Within PET-OMat-S+D3(BJ) (machine-learned potential), BaSrAg2Sb2Se6 [Pm] is found to have a K_0 of 40 GPa.

Sr4Se3Te [Pmmm] was studied in MACE-MPA-0 (machine-learned potential), where its K_0 equals 38 GPa.

Within MACE-MPA-0 (machine-learned potential), W3TeO12 [R-3] is found to have a K_0 of 52 GPa.

Within DFT (PBEsol), ScGa3Al3N7 [R3m] is found to have a K_0 of 240 GPa.